## orthorhombic ordered Cs0.25K0.75Cl in Cmmm
PBEsol results
elastic Debye temperature θD: 194.7 K

## monoclinic CsAlTe2 in C2, at the lattice parameters of CsGaTe2
SOGGA results
computed minimum direct band gap: 2.283 eV